Simulation summary

compound  symmetry  system  theory  result
ThMn2SiAs4  I-42m  -  r2SCAN, averaged at 300 K  average hole effective mass 0.62 m_0
LiGa3  P6_3/mmc  -  r²SCAN  net magnetization 0.0 μ_B/atom
Cs2PoSeS  Cc  -  r²SCAN  net magnetization 0.0 μ_B/atom
post-perovskite NaZnF3  -  temperature: 300  r²SCAN  κL along the highest-κ direction at 300 K (r2SCAN, BTE) 3.66 W/m-K; κ_lat along the lowest-conductivity axis (T = 300 K, r²SCAN) 1.78 W/m-K; lattice thermal conductivity anisotropy κ_max/κ_min at 300 K (r2SCAN) 2.1; isotropic average of the lattice thermal conductivity tensor at 300 K without isotopic disorder (phonon Boltzmann equation, r2SCAN meta-GGA) 2.80 W/m-K; average frequency-normalised phonon linewidth at 300 K (Boltzmann transport, r2SCAN) 5.4 %; thermal-conductivity-weighted median phonon mean free path at 300 K from r2SCAN BTE calculations 5.1 nm
BaMg2Pt2  I4/mmm  wavelength: 633, thickness: 10  PBE, for the best-conducting or the mean polarisation  lowest plasmon energy (best-conducting or mean polarization) 8.09 eV
Mg3Ge  Fm-3m  -  r²SCAN  ρ_calc 2.92 g cm⁻³; E_compound − E_competing phases 300 meV/atom; E_coh 2.22 eV per atom; N(EF) 0.36 per eV per atom
LiScC2  Immm  -  r²SCAN  ρ_calc 2.75 g cm⁻³; E_compound − E_competing phases 131 meV/atom; E_coh 5.44 eV per atom; N(EF) 0.36 per eV per atom
Tm2Cd2Zn15  R-3m  -  r²SCAN  shear modulus G 55 GPa; Young's modulus 137 GPa